DFT results

amorphous Ga-Zn-O with Ga:Zn = 2:1, Ga atom (bonded to 4 O; 3.39 Å from the defect) at interstitial H (charge -1; as a hydroxyl; nearest metals Zn at 2.3 Å, Ga at 2.5 Å, Ga at 3.1 Å, Zn at 3.4 Å and Ga at 3.4 Å) by HSE06 on r²SCAN geometries (remark: such values missed their lab check; a learned potential made the glass; metals trap two of the electrons) => nuclear quadrupole coupling constant C_Q of ⁷¹Ga -17.3 MHz
clean w-ZnO(10-10), reaction ZrCp(NMe2)3 → Zr(C5H5)(NMe2)2* + NMe2* (dissociative adsorption), 1.34 nm² cell by RPBE//r²SCAN+rVV10 (remark: r2SCAN+rVV10 missed its lab check on barriers; a higher saddle may lie on the way; a lower path may exist; crowded by its periodic images; the saddle covers only a later part of the step; the saddle covers only part of the step) => reverse reaction barrier 0.72 eV
amorphous oxide with a metal composition of In:Ga:Zn = 1:2:1, In atom (bonded to 5 O at 2.05 to 2.28 Å), defect-free, quenched sample 5 by r2SCAN (remark: such values missed their lab check, which had only other elements; a learned potential made the glass) => QCC C_Q for In-115 94 MHz, EFG tensor asymmetry 0.73
Re (P63/mmc), (10-11) surface, 16.8 Å slab, relaxed in the 1×1 cell, cut between atomic planes 1.75 Å apart by r2SCAN (remark: in r2SCAN the structure is unstable, or nearly so, even before it's strained) => workfunction 5.00 eV [measured: Re (hcp, P63/mmc): work function = 4.95 eV (polycrystal, approximate)]
amorphous In-Ga-Zn oxide (In:Ga:Zn = 1:4:1), O atom (bonded to 3 Ga; 3.62 Å from the defect) at interstitial H (charge +1; as a hydroxyl; nearest metals Ga at 2.3 Å, Ga at 2.4 Å, Ga at 2.7 Å, Ga at 3.0 Å and Ga at 3.0 Å) by r2SCAN (remark: such values missed their lab check; a learned potential made the glass) => nuclear quadrupole coupling constant C_Q of ¹⁷O 4.71 MHz, EFG tensor asymmetry 0.27
RuCp2 adsorbed on bare β-Si3N4(0001), coverage 0.67 per nm², intact by r²SCAN+rVV10 (remark: partly dissociated, with a bond stretched by over 18%; the surface is metastable, as it has a lower form) => shortest bond from adsorbate Ru to surface N 2.18 Å, largest change in Ru–C bond distance upon adsorption 1.686 Å
amorphous In-Ga oxide (In:Ga = 1:5), O atom (bonded to 1 In and 2 Ga; 3.79 Å from the defect) at interstitial H (charge -1; as H on metal; nearest metals Ga at 1.7 Å, In at 1.8 Å, Ga at 2.3 Å, In at 2.8 Å and Ga at 3.6 Å) by r2SCAN (remark: not checked against measurements; a learned potential made the glass; usually not the lowest form at this charge; without the cell's charged background, about 0.2 eV higher per unit of positive charge; with the core hole its sign may differ) => initial-state contribution to the O 1s binding energy shift from the average over O atoms in the defect-free film 0.10 eV, initial-state ΔBE(O 1s) vs. the same atom without the defect 0.19 eV
monoclinic Ga2O3, complex of a C dopant on an O site and an O monovacancy, on the O site with 4 Ga neighbours at a mean 2.01 Å and the O site with 3 Ga neighbours at a mean 1.87 Å, net spin 1 μB at charge +3 and 0 μB at charge +2 by DD-r²SCAN (remark: one charge is never the lowest (negative U); the pair isn't bound at some charges; such values missed their lab check) => structural relaxation energy of the q = +3 state from the atomic positions of the q = +2 state 1.27 eV, S (q = +3, from the q = +2 geometry) 31, effective harmonic phonon energy of the q = +3 potential energy curve in the +3/+2 configuration coordinate diagram 35 meV, structural relaxation energy of the q = +2 state from the atomic positions of the q = +3 state 1.36 eV, S (q = +2, from the q = +3 geometry) 31, effective harmonic phonon energy of the q = +2 potential energy curve in the +3/+2 configuration coordinate diagram 39 meV